DFT results

| Crystal | Space group | Case | Functional | Remark | Result |
|---|---|---|---|---|---|
| CoFe4Mn2 (11-20) surface | R3m | film 4.9 angstroms in thickness | DFT (PBEsol) | doubtful | specific surface energy 3.16 J m⁻² |
| HfVO4 | C2/m | (100) surface, 6.0 Å film | vdW-DF-cx | - | ionization potential 4.68 eV |
| Mn3CrMo2 | R-3m | Mo_Cr×, 24-atom host supercell | r2SCAN meta-GGA | - | mean radial shift ⟨Δr⟩ of the defect's first neighbours (negative if inward) 0.067 Å; maximum host-atom displacement 0.068 Å |
| TlAsSe3 (100) surface | P2_1 | film 14.3 angstroms in thickness | HSE06 hybrid DFT | - | ionization potential 5.03 eV |
| Ga5InN5Sb | P3m1 | Vac_Ga× (site 2 of 5), 36-site supercell, all Δμ = 0 relative to the elemental phases | r2SCAN meta-GGA | - | ΔE_f 1.15 eV |
| Ni3Co4Fe | Pm | - | PET-OMat-S (machine-learned potential) | - | atomic volume 10.9 Å^3/atom |
| Ca3As2P | P-62m | La_Ca (site 2 of 2), 1/18 substitution | HSE06 hybrid DFT | - | energy of substitution -0.43 eV |
| IrZrHf2N | Cmcm | Pb_Ir, 1/6 substitution | DFT (PBEsol) | - | energy of substitution 2.34 eV |